First-principles data

Formula & Symmetry & Case & Functional & Remark & Result \\
\hline
indium gallium oxide (amorphous, 1 In per 5 Ga) & - & O atom (neighbours Ga at 1.84 Å (which has 4 O), Ga at 1.88 Å (6 O), Ga at 1.98 Å (6 O)), defect-free quenched model 3 in its rearranged, lower-energy state, convolved with a 1 eV broadening function, energy axis calibrated on the observed ZnO peak & r²SCAN with half a core hole & not checked against measurements; a learned potential made the glass & absolute height of the 1st of 3 peaks in the oxygen K-edge absorption spectrum 0.91 Mb; peak absorption cross section at the oxygen K edge (2nd peak out of 3) 1.39 Mb; absolute height of the 3rd of 3 oxygen K-edge absorption peaks 1.26 Mb \\
rutile germanium dioxide & - & germanium-site vacancy adjacent to substitutional silicon on the germanium site, charge -2, spin 1, about C1 symmetry, nucleus: Ge with 6 O at 1.85 to 1.91 Å, 1.91 Å from the atom with the most spin & r²SCAN on HSE06 geometries & the isotropic part lacks core polarization & isotropic hyperfine coupling A$_{iso}$ of the ⁷³Ge nucleus 5.69 MHz; ⁷³Ge axial hyperfine parameter b (defined by A∥ = a + 2b) -0.13 MHz \\
interstitial O in amorphous Ga-Zn-O with an Ga/Zn atomic ratio of 5/1 & - & site adopting a peroxide structure at charge 0, where one O sits 2.00 Å from Ga and 2.32 Å from Zn, and the other 1.89 and 1.93 Å from two Ga, electron chemical potential at the CBM, energies relative to ½O$_{2}$ & DD-PBE0 & a learned potential made the glass; not checked against measurements, and a related check on crystals missed; a single hole may be bound too weakly; one site in one model & E$_{form}$, charge state -1 -1.10 eV \\
zero-bias junction of FE HfO$_{2}$(001) (Pca2_1) with Ti-terminated TiN(111) on both sides & - & 8 cation planes thick, rock-salt TiN strained to fit the film, abrupt single-domain model, polarization counted from cubic fluorite, with 1/2 O removed and 1/2 N added for each outermost cation at its top interface, at the top electrode & PBEsol with a finer k-mesh on r²SCAN+rVV10 geometries & the same calculation in r2SCAN+rVV10 missed its lab check; a band edge is near the Fermi level in r2SCAN+rVV10, so carriers may spill into the film; electrons in the film probably pin an interface's barrier; includes any change in the interface's bonding & change in electron barrier height on polarisation reversal (pointing away from the electrode minus towards it) 1.08 eV \\
N-doped tetragonal (P42/nmc) Hf$_{0.5}$Zr$_{0.5}$O$_{2}$ with N on 3.12% of anion sites and charge-compensating O vacancies on 1.56% of O sites & - & ε$_{xx}$ = ε$_{yy}$ = -2% referred to the polar phase's (111) plane, this phase's own lowest-energy orientation, one SQS realization, Hf$_{16}$Zr$_{16}$O$_{61}$N$_{2}$ & r²SCAN+rVV10 & this method missed its lab check & energy referenced to the polar Pca21 film 6.3 meV per formula unit \\
In-Ga-Zn oxide (amorphous, 2:1:3 metal atomic ratio) & - & In atom (bonded to 5 O; to 6 O without the defect; 3.80 Å from the defect) at interstitial H (charge -1; as a hydroxyl; nearest metals In at 2.3 Å, In at 2.5 Å, Zn at 2.5 Å, Zn at 2.6 Å and Zn at 2.7 Å) & HSE06 on r²SCAN geometries & such values missed their lab check, which had only other elements; a learned potential made the glass; metals trap two of the electrons, and in HSE06 such forms are almost never as stable as charge +1 & nuclear quadrupole interaction constant C_Q(¹¹⁵In) 145 MHz \\
amorphous In-Ga-Zn oxide (In:Ga:Zn = 3:2:1) & - & O atom (bonded to 1 In and 2 Ga at 1.84 to 2.24 Å), defect-free, quenched sample 6 & LAK on r²SCAN geometries & such values missed their lab check; a learned potential made the glass & ¹⁷O quadrupole coupling constant (C_Q) 4.64 MHz \\
pentatitanium trisilicide & No. 193 & diffusion of interstitial vanadium & RPBE on r²SCAN geometries & - & local magnetic moment on V in the transition state 0 μ_B \\